DFT-r2SCAN gives NiCu3 (space group Pm-3m, cubic) a shear elastic modulus of 58 GPa and a modulus of elasticity in tension of 158 GPa.